First-principles data

Formula, Symmetry, Case, Method, Remark, Result
Cu3Ag2Ru, P3m1, under biaxial strain of +1.2% in the (0001) plane, r²SCAN-L, -, mean density of states in a window of roughly ±0.2 eV centred on E_F 0.535 states/eV per atom; degree of spin polarisation around E_F 4.35 %
NbAs6O12, R-3, -, r2SCAN, -, theoretical density 4.288 g/cm³; mean nearest-neighbor separation 1.794 Å; a 10.26 Å; c 9.363 Å; As-site bond length averaged over the 7 nearest neighbours 2.548 Å
Al4NiCoW2, P4/mmm, -, PBEsol, -, mean density of states in a window of roughly ±0.2 eV centred on E_F 0.385 states/eV per atom
Zr6PdGa, Pm-3, -, TM, -, atomic volume 20.2 Å³ per atom
C5H5NO3S, P21/c, under 3 GPa pressure, HSE06+D3, doubtful, reciprocal of the direction-averaged inverse hole effective mass 4.690 m0
Au2CO3, P21/m, -, GW (G0W0 from HSE06), -, calculated smallest direct gap 2.963 eV
MgTi2O4, Cmcm, +1.5% biaxial strain in the (001) plane, LDA, -, calculated electronic band gap 0.00 eV
IrMo, Pnma, -, r2SCAN, -, a 9.615 Å; lattice constant b 4.427 Å; c 5.568 Å; theoretical density 16.15 g/cm³; mean nearest-neighbor separation 2.714 Å; minimum distance from Ir to its nearest neighbors 2.707 Å
SnGe11, C222, "ε_biax = -1.5% in the (010) plane, all other strains zero", GFN1-xTB (tight binding), -, mean density of states in a window of roughly ±0.4 eV centred on E_F 0.067 states/eV per atom; E(ε) − E(0) 5.809 meV per atom; direction-averaged in-plane stress σ_ip (positive for tension) -2.559 GPa
C6H12Te2, P-1, -, optB88-vdW, doubtful: it includes the strain energy of another functional's geometry, E_f -0.01 eV per atom
PbH3Cl, Cmc21, -, r²SCAN+D3(BJ), -, E_f 0.03 eV per atom
RuYF6, R-3m, on the lattice of RuAuF6, r2SCAN, -, mean nearest-neighbor separation 2.085 Å; Y-site bond length averaged over the 12 nearest neighbours 2.671 Å
Fe2SrBa3Se9, P3m1, under 6 GPa pressure, r2SCAN, not the ground state, total magnetic moment per atom 0.08 μB/atom
Bi3SnGaZn, Imm2, shear strain of +2.25% between the [001] and [100] directions, PBEsol, -, calculated electronic band gap 0.00 eV
Ga4AlAs3Sb2, Imm2, at 0.5 GPa, HLE16, -, electron effective mass m* 0.04 m0
Ti5Al2CN2, R-3m, -, r2SCAN, -, E_f -1.24 eV per atom